Calculated properties

Formula & Space group & Case & Method & net μ_spin per cell [μB] & Largest local spin magnetic moment μ_spin [μB] \\
\hline
RaCrS₂ & P4/nmm, No. 129 & As on the S site (6-fold site), 1 out of 16 & HSE & 31 & 3.444 \\
ramsdellite-type titania & - & In on the Ti site, 1 out of 8 & SOGGA11 & 1 & 0.458 \\